At the LDA on r2SCAN+rVV10 geometries level, an unsupported (101) nanosheet comprising 6 cationic layers of t-Hf0.5Zr0.5O2 (P42/nmc) (hkl in the 3.6 × 3.6 × 5.2 Å setting, alternating-plane Hf/Zr ordering, unpassivated, 1 Ba-substituted Hf sites and 1 O vacancy per 45 Å² cell, dopants in the second cation layer) (remark: the same calculation in r2SCAN+rVV10 missed its lab check; the doped film is only metastable; includes the doped film's leaving its phase with the dopants in the middle) shows a segregation energy from the film's middle (negative if favorable) of -0.475 eV per Ba.
At the PBEsol on r2SCAN+rVV10 geometries level, an isolated TiO2(101) slab of 6 cation layers cleaved from bulk anatase (I41/amd) (unpassivated slab, 2×1 in-plane supercell, 1 Ba in place of Ti and 1 missing O per 39 Å², dopants in the second cation plane) (remark: the same calculation in r2SCAN+rVV10 missed its lab check) shows a segregation energy from the film's middle (negative if favorable) of -0.559 eV per Ba.